Calculated properties

Within GGA-PBEsol, LaLu$_{2}$NbO$_{7}$ [Cmcm] is found to have a formation energy of -3.4 eV per atom. Measurements on HgS (P3121) find a formation enthalpy of -58.16 kJ/mol (298 K, red form). rock-salt HgS [Fm$\bar{3}$m] was studied in LDA, where its formation energy equals -0.2 eV per atom. Within PET-OMat-S (machine-learned potential), Au4CuIn5 [P3m1] is found to have a formation energy of -0.1 eV per atom. Within r²SCAN, Sn$_{5}$Se$_{7}$ [P$\bar{3}$m1] (remark: doubtful: it includes the strain energy of another functional's geometry) is found to have a formation energy of -0.4 eV per atom. Within OFR2, Mg$_{2}$Lu$_{2}$Pt$_{3}$ [R$\bar{3}$m] (remark: doubtful: it includes the strain energy of another functional's geometry) is found to have a formation energy of -1.0 eV per atom. Mg2Cd6S5Se3 [P3m1] was studied in PET-OMat-S (machine-learned potential), where its formation energy equals -0.8 eV per atom. Mo$_{2}$TiSe$_{6}$ [P$\bar{3}$1m] was studied in r²SCAN+rVV10, where its formation energy equals -0.8 eV per atom. Within r²SCAN, TiZnGa [P6$_{3}$/mmc] is found to have a formation energy of -0.4 eV per atom. Within GGA-PBEsol, Cr$_{2}$Co$_{5}$Ni [I4/mmm] (remark: doubtful) is found to have a formation energy of 0.0 eV per atom. Within GGA-PBEsol, ordered ScAs$_{0.5}$Sb$_{0.5}$ [P6$_{3}$/mmc] is found to have a formation energy of -1.2 eV per atom. Co5PtCu [I4mm] was studied in GGA-PBEsol, where its formation energy equals 0.1 eV per atom. SrCo$_{2}$GeP [Cm] was studied in MACE-MPA-0 (machine-learned potential), where its formation energy equals -0.6 eV per atom. Within vdW-DF2, Sc$_{4}$PtNi$_{2}$Sn [R$\bar{3}$m] is found to have a formation energy of -0.7 eV per atom. Co2AlSi2 [P-3m1] was studied in MACE-MPA-0 (machine-learned potential), where its formation energy equals -0.5 eV per atom. IrCoPb$_{2}$ [P4/mmm] was studied in WC, where its formation energy equals 0.6 eV per atom. MnPt3O6 [Cmmm] was studied in r²SCAN+rVV10 (remark: not the ground state), where its formation energy equals -1.0 eV per atom.